Relaxed structures from a DFT study of interstitial O near the interface of amorphous HfO2 on monolayer MoS2

They can include metastable forms and reference structures, such as a clean host or a free molecule. Learned potentials proposed many of the starting structures, and made any amorphous part.

A periodic cell (H16Hf92Mo32O193S64), relaxed in HSE06+D3(BJ):
397
Lattice="12.6898 10.9897 0 -12.6898 10.9897 0 0 0 19.6023" pbc="T T T"
O 0.322 8.893 0.03
S -3.268 3.645 1.502
S -0.061 3.638 1.524
S -4.891 6.396 1.535
S -1.672 6.362 1.465
S -3.318 9.142 1.522
S 0.038 9.056 1.496
S -4.897 11.898 1.517
S -1.691 11.898 1.471
S 1.54 11.895 1.482
S 7.818 11.883 1.53
S 11.014 11.884 1.548
S -3.277 14.659 1.504
S -0.071 14.659 1.497
S 6.224 14.652 1.538
S -1.672 17.401 1.528
S 3.091 3.632 1.594
S 1.547 6.364 1.552
S 4.649 6.391 1.629
S -9.604 9.15 1.581
S -6.474 9.136 1.581
S 3.137 9.126 1.561
S 6.256 9.119 1.596
S 9.421 9.141 1.603
S -11.191 11.881 1.566
S -8.049 11.89 1.581
S 4.668 11.888 1.552
S -6.474 14.649 1.563
S 3.094 14.649 1.555
S -4.878 17.395 1.568
S 1.511 17.398 1.555
S 4.635 17.4 1.601
S -0.076 20.138 1.553
Mo -3.27 5.485 3.028
Mo -0.084 5.48 3.046
Mo -1.678 8.204 2.969
Mo -3.278 10.981 3.024
Mo -0.073 10.978 2.969
Mo -1.673 13.734 3.013
Mo 1.497 13.712 3.049
Mo 7.828 13.732 3.046
Mo 1.493 2.724 3.107
Mo -1.677 2.753 3.05
Mo 3.078 5.46 3.135
Mo 6.254 5.472 3.122
Mo -8.035 8.227 3.135
Mo -4.868 8.222 3.084
Mo 1.553 8.192 3.081
Mo 4.676 8.227 3.145
Mo 7.834 8.217 3.129
Mo -9.622 10.971 3.126
Mo -6.451 10.972 3.097
Mo 3.079 10.969 3.078
Mo 6.246 10.973 3.096
Mo 9.409 10.993 3.086
Mo 12.595 10.974 3.097
Mo -8.023 13.714 3.128
Mo -4.856 13.729 3.05
Mo 4.663 13.721 3.093
Mo -3.265 16.475 3.061
Mo -0.086 16.471 3.06
Mo 3.07 16.466 3.112
Mo 6.243 16.469 3.095
Mo -1.658 19.214 3.089
Mo 1.496 19.218 3.102
S -1.686 6.411 4.544
S -3.234 9.138 4.549
S -0.096 9.145 4.492
S -1.676 11.898 4.528
S -3.27 3.671 4.574
S -0.105 3.677 4.593
S -4.831 6.388 4.606
S 1.473 6.381 4.637
S 9.441 9.145 4.622
S -11.225 11.883 4.644
S -4.839 11.902 4.586
S 1.455 11.872 4.568
S 4.651 11.889 4.629
S 7.822 11.924 4.607
S 10.985 11.935 4.602
S -6.407 14.619 4.64
S -3.247 14.63 4.574
S -0.094 14.631 4.567
S 3.062 14.62 4.625
S 6.263 14.631 4.617
S -4.827 17.365 4.643
S -1.677 17.365 4.599
S 1.476 17.378 4.635
S -0.084 20.134 4.625
S 3.077 3.634 4.666
S 4.674 6.38 4.673
S -9.625 9.134 4.665
S -6.426 9.144 4.653
S 3.078 9.154 4.652
S 6.262 9.156 4.673
S -8.022 11.879 4.659
S 4.665 17.368 4.655
H -3.646 10.065 6.665
H 9.064 10.077 6.683
H -1.413 7.483 6.973
H -1.536 18.415 7.032
H -3.707 3.391 7.083
O 11.896 10.667 7.231
O -10.252 13.027 7.163
O 2.39 12.983 7.227
H -3.749 14.415 7.155
O -0.64 2.576 7.325
O -0.76 10.657 7.281
O -3.533 10.767 7.309
O 9.146 10.779 7.332
O -0.538 7.552 7.362
O -0.686 13.577 7.354
H 6.23 16.484 7.417
O -0.635 18.503 7.351
H 6.296 5.504 7.456
O -6.033 6.357 7.527
Hf -1.959 12.144 7.526
Hf 10.725 12.175 7.516
O 1.584 4.804 7.587
O 6.672 6.387 7.586
O 3.603 6.718 7.575
O 1.552 15.752 7.607
O 3.585 17.64 7.635
O -8.408 9.841 7.792
O 5.272 14.915 7.788
O -7.365 14.951 7.77
O -10.819 9.808 7.919
O 4.28 9.838 7.872
O 8.92 13.842 7.884
O -3.848 13.85 7.932
O 1.894 9.8 8.026
Hf 3.598 4.834 8.229
O -7.549 12.137 8.244
Hf 1.049 2.892 8.277
O -1.64 5.019 8.329
Hf -9.626 11.526 8.275
O 5.121 12.132 8.291
Hf 3.543 15.756 8.291
Hf 3.051 11.529 8.358
Hf 0.989 13.85 8.355
O -1.74 16.022 8.359
Hf -0.065 20.276 8.376
Hf 0.102 5.88 8.531
O -5.179 9.042 8.458
O 7.513 9.043 8.518
Hf -0.03 9.307 8.474
Hf -9.479 8.272 8.603
Hf 0.049 16.826 8.552
Hf 3.256 8.247 8.694
Hf -6.134 13.646 8.659
Hf 6.539 13.637 8.659
Hf -6.755 10.28 8.844
Hf 5.942 10.282 8.889
O 1.24 18.539 9.012
O 1.292 7.536 9.08
Hf -5.539 7.111 9.227
O -5.22 11.71 9.234
O 7.473 11.723 9.246
O 1.079 1.18 9.273
O -3.624 6.469 9.348
Hf 7.152 7.121 9.301
O -2.029 8.894 9.396
Hf -3.639 10.108 9.395
Hf 9.079 10.11 9.407
O -2.257 11.74 9.428
O 10.458 11.741 9.416
O 0.986 12.132 9.364
O -2.016 19.874 9.388
O 2.998 3.295 9.505
Hf -3.122 4.432 9.538
O 7.446 15.422 9.539
O -3.637 17.47 9.462
O -7.434 8.141 9.553
O 5.238 8.123 9.638
O 2.918 14.215 9.584
Hf -3.135 15.435 9.636
O -5.272 15.451 9.597
O 0.517 15.285 9.878
O 0.71 4.301 9.97
O 3.599 5.691 10.098
O 3.695 16.542 10.174
O -9.52 11.16 10.268
O 0.426 20.747 10.309
O -0.563 6.594 10.37
O 0.441 9.689 10.428
O 3.116 11.186 10.365
O -0.522 17.585 10.431
O -1.576 3.24 10.463
O -6.775 13.586 10.533
O 5.943 13.592 10.536
O -1.616 14.232 10.606
O 3.008 19.286 10.711
O -4.293 8.589 10.815
O -6.893 10.622 10.786
O 5.775 10.646 10.816
Hf -2.544 7.38 10.868
O 3.007 8.303 10.857
O 8.441 8.624 10.863
Hf -2.496 18.394 10.943
O -4.161 13.679 10.999
O 8.567 13.713 10.996
O -6.23 6.275 11.053
O 6.461 6.3 11.123
Hf 0.845 18.985 11.144
Hf 0.894 7.871 11.22
Hf -11.514 11.558 11.156
Hf 2.721 4.123 11.321
O -2.501 5.366 11.315
Hf -8.113 7.027 11.279
O -3.835 10.973 11.313
O 8.882 11.02 11.311
Hf 1.12 11.509 11.252
Hf -2.406 12.601 11.325
Hf 10.316 12.632 11.292
Hf 4.558 6.955 11.397
Hf -5.601 12.128 11.427
Hf 7.103 12.129 11.433
O -2.457 16.387 11.389
Hf 2.942 15.001 11.462
Hf -0.56 4.716 11.55
Hf -5.933 15.225 11.562
Hf 6.847 15.222 11.559
Hf -0.51 15.726 11.623
Hf -8.649 10.265 11.855
Hf 4.01 10.256 11.899
O 1.512 16.437 11.944
O 1.91 2.311 12.033
O 1.387 5.712 11.953
O -1.081 8.251 12.066
O 1.77 13.315 12.124
O -1.065 19.329 12.105
O -0.633 0.821 12.154
O 4.75 4.492 12.205
O -0.701 11.779 12.251
O 4.889 15.277 12.296
O -10.62 10.287 12.439
O -7.523 8.651 12.455
O 5.187 8.66 12.493
O 2.075 10.321 12.594
Hf -4.477 9.366 12.747
Hf 8.29 9.397 12.77
O -3.423 7.466 12.926
O -4.496 4.785 13.042
O -8.153 11.696 13.029
O -5.871 13.525 13.034
O 6.914 13.518 13.043
O -4.574 15.762 13.044
O -3.42 18.483 12.991
O 1.508 18.935 12.988
O -0.211 3.588 13.098
O 4.578 11.697 13.054
O 3.767 17.58 13.136
O 1.325 7.998 13.163
O -5.563 10.984 13.192
O 7.162 10.977 13.193
O 3.681 6.687 13.277
O -2.938 12.78 13.293
O 9.892 12.85 13.287
O -0.386 14.654 13.358
O 9.988 9.937 13.504
O 2.625 4.214 13.625
O -2.807 9.884 13.619
O -0.509 17.225 13.562
O 2.776 15.075 13.682
O -0.589 6.254 13.91
Hf -1.629 8.071 13.934
Hf 1.812 17.141 13.951
Hf 1.296 2.681 14.053
Hf 1.632 6.168 14.079
Hf 11.224 11.446 14.112
Hf 1.295 13.666 14.144
Hf -1.616 19.026 14.055
O -6.667 6.029 14.212
O 5.962 6.101 14.212
Hf -1.606 11.463 14.21
Hf -7.642 7.835 14.335
O -5.567 8.37 14.255
Hf -4.194 14.125 14.304
Hf 8.617 14.158 14.278
Hf 1.63 20.516 14.329
Hf 4.513 4.668 14.391
Hf -4.643 6.431 14.402
Hf 5.017 7.924 14.366
O 7.185 8.436 14.389
Hf -6.813 12.032 14.429
Hf 5.93 12.003 14.444
Hf 4.635 15.549 14.433
Hf -4.664 17.386 14.386
Hf 1.527 9.545 14.488
O -0.412 20.663 14.53
O -0.542 9.679 14.644
O -11.02 11.619 14.589
O 1.625 11.601 14.742
O -9.084 9.267 14.766
O 3.481 9.183 14.915
O 4.765 13.573 15.126
O -7.947 13.685 15.057
Hf -1.119 15.926 15.093
O -2.725 17.279 15.106
O -0.259 1.874 15.299
O -2.719 6.722 15.282
O -0.296 12.876 15.339
O 0.935 15.674 15.288
O 1.446 18.627 15.328
O 0.723 4.733 15.43
O -2.508 14.45 15.394
O -2.393 3.597 15.473
O -4.782 4.672 15.518
O 3.275 5.851 15.547
O 7.556 12.953 15.528
O -4.896 15.652 15.537
O 3.452 16.921 15.465
O 1.242 7.609 15.554
O 5.679 10.394 15.63
O -5.23 12.94 15.595
Hf -1.256 5.28 15.688
O -6.922 10.536 15.739
O 9.915 8.853 15.842
O 10.171 11.7 15.751
O -2.65 11.792 15.817
O 2.207 2.757 16.039
O 2.222 13.681 16.115
O -0.721 17.802 16.201
O -3.549 9.198 16.264
O -4.99 7.037 16.422
O 5.239 7.938 16.39
O -7.461 8.014 16.364
O 7.848 7.087 16.465
O 5.241 4.681 16.596
Hf 7.07 9.038 16.582
O -11.059 9.793 16.584
Hf -11.434 11.823 16.627
O 5.279 15.562 16.574
Hf -5.654 9.124 16.759
Hf -8.831 9.656 16.815
O 1.587 9.795 16.752
Hf 1.193 11.838 16.77
Hf 3.885 9.656 16.887
Hf -1.449 2.237 17.004
O -0.941 6.991 17.036
Hf -1.504 13.327 16.994
Hf -8.521 13.605 17.026
O 8.07 10.679 17.111
Hf 4.202 13.563 17.079
O -0.872 15.311 17.104
Hf -2.525 18.244 17.066
O -9.398 11.68 17.196
Hf 0.815 18.863 17.172
Hf 1.22 4.081 17.317
Hf -5.527 5.178 17.308
Hf 10.24 10.334 17.281
O 12.052 11.229 17.34
O 3.291 11.644 17.325
Hf 1.209 15.125 17.26
Hf -5.532 16.248 17.334
O -0.872 4.241 17.423
Hf -2.978 7.56 17.36
O -0.737 11.312 17.41
Hf 3.78 17.118 17.432
Hf 3.791 6.073 17.466
Hf 0.927 7.862 17.458
Hf -2.712 10.636 17.529
Hf 7.735 12.689 17.492
Hf -5.087 12.809 17.59
O 3.088 8.031 17.843
O -4.799 10.801 17.801
O 1.57 17.062 17.805
O 3.024 19.026 17.758
O 1.647 6.033 17.898
O 5.775 12.647 17.865
O -1.092 19.546 17.908
O 0.543 2.29 17.953
O -7.024 12.794 17.974
O 0.476 13.394 17.999
O 3.218 15.141 18.017
O 3.213 4.096 18.063
O -3.537 5.722 18.123
O 5.647 9.639 18.144
O 9.753 12.417 18.136
O 8.954 8.673 18.207
O -7.275 9.755 18.206
O -3.02 12.697 18.18
O 7.757 14.537 18.172
O -3.518 16.778 18.18
O -5.04 14.659 18.289
H -3.055 5.004 18.534
O -7.049 6.219 18.472
O 5.662 6.282 18.52
O -4.871 8.178 18.494
O -2.202 8.979 18.476
H 5.818 10.539 18.456
H -7.097 10.666 18.476
H -3.163 16.009 18.63
H -6.719 7.06 18.814
H 5.797 7.113 18.98
H 8.915 8.592 19.165
H -4.727 8.799 19.209

A periodic cell (H16Hf92Mo32O193S64, charge -1, net moment 1 μB), relaxed in HSE06+D3(BJ):
397
Lattice="12.6898 10.9897 0 -12.6898 10.9897 0 0 0 19.6023" pbc="T T T"
S -0.005 9.118 1.256
S -3.3 3.773 1.509
S -0.1 3.759 1.527
S -4.921 6.526 1.531
S -1.708 6.478 1.451
S 1.515 6.475 1.543
S -3.342 9.304 1.505
S 3.088 9.293 1.533
S -4.93 12.044 1.522
S -1.714 12.041 1.508
S 1.475 12.042 1.517
S 7.781 12.026 1.53
S -3.308 14.79 1.522
S -0.11 14.791 1.53
S 6.189 14.79 1.545
S -1.71 17.53 1.531
S -0.111 20.274 1.548
S 3.048 3.766 1.599
S 4.602 6.533 1.615
S -9.638 9.289 1.577
S -6.503 9.281 1.574
S 6.211 9.271 1.584
S 9.382 9.284 1.588
S -11.229 12.017 1.571
S -8.086 12.03 1.581
S 4.626 12.041 1.553
S 10.979 12.02 1.554
S -6.513 14.785 1.566
S 3.049 14.787 1.574
S -4.918 17.532 1.558
S 1.473 17.531 1.562
S 4.602 17.54 1.6
Mo -1.676 8.344 2.921
Mo -3.307 5.618 3.026
Mo -0.121 5.606 3.037
Mo 1.472 8.345 3.011
Mo -3.314 11.127 3.031
Mo -0.125 11.121 3.049
Mo -0.132 0.115 3.099
Mo -1.712 2.883 3.062
Mo 1.453 2.857 3.115
Mo -6.477 5.621 3.095
Mo 3.041 5.599 3.132
Mo 6.209 5.618 3.112
Mo -8.064 8.37 3.128
Mo -4.894 8.359 3.066
Mo 4.624 8.372 3.12
Mo 7.788 8.36 3.111
Mo -9.657 11.108 3.126
Mo -6.485 11.114 3.096
Mo 3.038 11.118 3.072
Mo 6.206 11.118 3.092
Mo 9.37 11.128 3.083
Mo -8.063 13.853 3.131
Mo -4.897 13.871 3.06
Mo -1.714 13.881 3.053
Mo 1.459 13.865 3.086
Mo 4.628 13.865 3.103
Mo 7.794 13.869 3.053
Mo -3.311 16.615 3.064
Mo -0.125 16.613 3.075
Mo 3.038 16.609 3.121
Mo -1.7 19.352 3.079
Mo 1.461 19.355 3.1
S -1.713 6.566 4.519
S -3.244 9.258 4.517
S -0.134 9.259 4.486
S -3.304 3.81 4.582
S -0.143 3.816 4.602
S -4.859 6.535 4.6
S 1.428 6.548 4.606
S -6.448 9.281 4.643
S 3.007 9.286 4.609
S 9.395 9.276 4.606
S -11.263 12.012 4.644
S -4.879 12.039 4.594
S -1.73 12.038 4.573
S 1.43 12.014 4.597
S 4.613 12.026 4.63
S 7.785 12.058 4.609
S 10.946 12.057 4.609
S -6.453 14.769 4.638
S -3.301 14.782 4.594
S -0.134 14.785 4.6
S 3.039 14.77 4.647
S 6.232 14.776 4.621
S -4.878 17.516 4.634
S -1.727 17.513 4.598
S 1.444 17.523 4.642
S -0.123 20.261 4.62
S 3.038 3.776 4.67
S 4.629 6.535 4.66
S -9.656 9.271 4.66
S 6.21 9.293 4.655
S -8.058 12.016 4.659
S 4.639 17.517 4.654
H -3.649 10.058 6.647
H 9.047 10.081 6.677
H -1.355 7.465 6.888
H -1.495 18.394 6.97
H -3.708 3.373 7.082
H -3.759 14.395 7.148
O 11.882 10.652 7.234
O -10.242 13.014 7.175
O -0.636 2.556 7.329
O -0.767 10.641 7.286
O -3.543 10.745 7.31
O 9.135 10.77 7.341
O 2.408 12.981 7.253
O -0.616 18.484 7.344
O -0.521 7.53 7.36
O -0.684 13.557 7.367
H 6.225 16.447 7.423
H 6.293 5.47 7.46
O -6.038 6.32 7.538
Hf -1.967 12.131 7.51
Hf 10.717 12.167 7.516
O 1.58 4.781 7.593
O 6.67 6.352 7.594
O 3.607 6.685 7.586
O 1.547 15.73 7.62
O 3.582 17.606 7.652
O -8.413 9.812 7.796
O -7.367 14.918 7.777
O 5.269 14.881 7.801
O -10.824 9.784 7.919
O 4.277 9.809 7.878
O -3.849 13.829 7.927
O 8.926 13.819 7.881
O 1.891 9.775 8.029
Hf 3.594 4.801 8.23
O -7.552 12.106 8.246
Hf 1.049 2.869 8.285
O -1.645 4.993 8.328
Hf -9.627 11.502 8.277
O 5.119 12.101 8.302
Hf 3.538 15.719 8.298
Hf 3.048 11.503 8.365
Hf 0.987 13.825 8.371
O -1.743 16.002 8.361
Hf -0.07 20.259 8.369
Hf 0.097 5.856 8.529
O -5.184 9.012 8.457
O 7.512 9.015 8.52
Hf -0.034 9.285 8.467
Hf -9.485 8.244 8.606
Hf 0.047 16.804 8.555
Hf 3.252 8.219 8.696
Hf -6.134 13.615 8.66
Hf 6.536 13.604 8.667
Hf -6.758 10.249 8.843
Hf 5.938 10.251 8.894
O 1.235 18.518 9.02
O 1.291 7.506 9.084
Hf -5.542 7.084 9.23
O -5.224 11.68 9.235
O 1.077 1.152 9.274
O -3.628 6.439 9.35
Hf 7.15 7.093 9.304
O 7.469 11.694 9.255
O -2.03 8.867 9.396
Hf -3.639 10.081 9.385
Hf 9.079 10.085 9.407
O -2.269 11.719 9.419
O 10.451 11.72 9.418
O 0.99 12.1 9.369
O -2.018 19.847 9.389
O 2.994 3.267 9.513
Hf -3.122 4.404 9.539
O 7.448 15.384 9.546
O -3.641 17.44 9.466
O -7.438 8.111 9.556
O 5.237 8.094 9.64
O 2.913 14.186 9.602
O -5.272 15.416 9.6
Hf -3.135 15.406 9.635
O 0.507 15.26 9.881
O 0.701 4.272 9.973
O 3.597 5.659 10.103
O 3.695 16.506 10.184
O -9.525 11.131 10.27
O 0.416 20.726 10.305
O -0.568 6.565 10.368
O 0.437 9.659 10.426
O 3.118 11.153 10.37
O -0.521 17.559 10.439
O -1.582 3.213 10.468
O -6.776 13.552 10.533
O 5.939 13.559 10.544
O -1.62 14.202 10.609
O 3.007 19.258 10.713
O -4.298 8.557 10.812
O -6.899 10.59 10.785
O 5.773 10.611 10.822
Hf -2.547 7.352 10.866
O 3.007 8.273 10.857
O 8.439 8.593 10.864
Hf -2.498 18.364 10.943
O -4.164 13.644 10.999
O 8.562 13.678 11.008
O -6.232 6.241 11.056
O 6.458 6.266 11.123
Hf 0.838 18.97 11.144
Hf 0.889 7.841 11.216
Hf -11.517 11.531 11.157
Hf 2.719 4.097 11.329
O -2.504 5.339 11.315
O -3.837 10.938 11.309
O 8.882 10.987 11.315
Hf 1.12 11.472 11.257
Hf -2.408 12.566 11.319
Hf 10.313 12.603 11.297
Hf 4.575 17.983 11.279
Hf 4.556 6.924 11.397
Hf -5.601 12.093 11.424
Hf 7.1 12.094 11.44
O -2.459 16.358 11.389
Hf 2.949 14.963 11.477
Hf -0.563 4.69 11.558
Hf -5.935 15.19 11.563
Hf 6.849 15.186 11.564
Hf -0.512 15.695 11.629
Hf -8.654 10.227 11.853
Hf 4.006 10.221 11.907
O 1.906 2.278 12.035
O 1.384 5.678 11.954
O 1.512 16.386 11.956
O -1.085 8.219 12.067
O 1.773 13.275 12.133
O -1.069 19.301 12.109
O -0.637 0.785 12.156
O 4.749 4.454 12.206
O -0.704 11.745 12.247
O 4.893 15.238 12.308
O -10.631 10.242 12.432
O -7.525 8.616 12.455
O 5.188 8.626 12.495
O 2.072 10.284 12.599
Hf -4.48 9.329 12.744
Hf 8.286 9.359 12.772
O -3.428 7.431 12.922
O -4.494 4.747 13.047
O -8.164 11.652 13.035
O -5.876 13.487 13.034
O -4.574 15.722 13.043
O -3.422 18.444 12.99
O 1.503 18.891 12.988
O -0.221 3.544 13.095
O 4.579 11.663 13.059
O 6.911 13.48 13.052
O 3.763 17.545 13.133
O 1.322 7.963 13.156
O -5.567 10.947 13.187
O 7.162 10.939 13.198
O 3.679 6.652 13.275
O -2.943 12.74 13.29
O 9.889 12.81 13.294
O -0.389 14.613 13.36
O 9.982 9.896 13.51
O 2.623 4.176 13.624
O -2.812 9.846 13.615
O -0.516 17.184 13.559
O 2.78 15.031 13.694
O -0.599 6.207 13.895
Hf -1.633 8.03 13.936
Hf 1.812 17.1 13.953
Hf 1.289 2.647 14.054
Hf 1.628 6.143 14.089
Hf 11.22 11.406 14.114
Hf 1.292 13.622 14.15
Hf -1.621 18.985 14.059
O -6.672 5.991 14.213
O 5.961 6.06 14.209
Hf -1.609 11.424 14.206
Hf -7.645 7.797 14.334
O -5.57 8.331 14.252
Hf -4.197 14.082 14.304
Hf 8.612 14.118 14.287
Hf 1.624 20.474 14.327
Hf 4.51 4.627 14.392
Hf -4.647 6.393 14.402
Hf 5.017 7.885 14.366
O 7.185 8.395 14.388
Hf -6.816 11.99 14.428
Hf 4.637 15.506 14.444
Hf -4.667 17.345 14.385
Hf 1.52 9.49 14.502
Hf 5.931 11.963 14.452
O -0.417 20.621 14.533
O -0.551 9.642 14.64
O -11.033 11.577 14.584
O 1.618 11.555 14.75
O -9.09 9.225 14.764
O 3.484 9.146 14.912
O 4.764 13.53 15.136
O -7.952 13.641 15.051
Hf -1.122 15.883 15.091
O -2.729 17.236 15.106
O -0.266 1.834 15.3
O -2.727 6.675 15.274
O -0.302 12.835 15.338
O 0.932 15.633 15.289
O 1.442 18.585 15.327
O 0.72 4.684 15.422
O -2.512 14.409 15.392
O -2.402 3.555 15.48
O -4.795 4.632 15.519
O 3.276 5.81 15.545
O 1.232 7.571 15.543
O 7.555 12.91 15.537
O -4.9 15.61 15.533
O 3.45 16.884 15.466
O 5.682 10.351 15.629
O -5.232 12.897 15.595
Hf -1.256 5.24 15.684
O -6.927 10.492 15.733
O 9.91 8.808 15.847
O -2.65 11.748 15.814
O 10.166 11.654 15.753
O 2.202 2.709 16.034
O 2.217 13.637 16.118
O -0.725 17.763 16.196
O -3.55 9.153 16.259
O -4.994 6.996 16.422
O 5.242 7.896 16.386
O -7.464 7.972 16.362
O 7.846 7.043 16.464
O 5.238 4.634 16.586
Hf 7.067 8.995 16.586
O -11.065 9.75 16.582
Hf -11.441 11.779 16.623
O 5.273 15.525 16.578
Hf -5.655 9.081 16.759
Hf -8.836 9.612 16.813
O 1.591 9.747 16.757
Hf 1.19 11.789 16.774
Hf 3.877 9.603 16.889
Hf -1.454 2.195 17.006
O -0.951 6.932 17.015
Hf -1.507 13.284 16.995
Hf -8.524 13.555 17.021
O 8.067 10.636 17.12
Hf 4.194 13.514 17.087
O -0.877 15.271 17.102
Hf -2.529 18.198 17.07
O -9.405 11.633 17.191
Hf 0.811 18.819 17.173
Hf 1.217 4.032 17.314
Hf -5.532 5.141 17.313
Hf 10.234 10.291 17.285
O 12.047 11.182 17.338
O 3.288 11.599 17.327
Hf 1.203 15.081 17.263
Hf -5.537 16.203 17.332
O -0.871 4.193 17.417
Hf -2.976 7.517 17.36
O -0.74 11.268 17.413
Hf 3.774 17.074 17.435
Hf 3.785 6.019 17.467
Hf 0.921 7.807 17.509
Hf -2.717 10.592 17.528
Hf 7.731 12.647 17.504
Hf -5.091 12.766 17.593
O 3.095 7.973 17.835
O -4.803 10.758 17.796
O 1.565 17.018 17.805
O 3.019 18.983 17.756
O 1.654 5.967 17.895
O 5.771 12.604 17.868
O -1.094 19.499 17.91
O 0.539 2.241 17.952
O -7.029 12.744 17.969
O 0.467 13.352 17.996
O 3.212 15.096 18.016
O 3.213 4.036 18.058
O -3.551 5.686 18.131
O 5.642 9.594 18.139
O 9.751 12.373 18.138
O 8.951 8.625 18.21
O -7.28 9.713 18.199
O -3.026 12.656 18.173
O 7.753 14.497 18.171
O -3.526 16.734 18.181
O -5.047 14.616 18.287
O -7.058 6.173 18.477
O 5.654 6.215 18.519
O -4.872 8.145 18.492
O -2.206 8.937 18.469
H 5.812 10.491 18.458
H -7.102 10.623 18.474
H -3.079 4.977 18.568
H -3.179 15.977 18.657
H -6.734 7.01 18.832
H 5.788 7.016 19.028
H 8.897 8.552 19.167
H -4.723 8.765 19.209
O 0.352 8.469 19.474
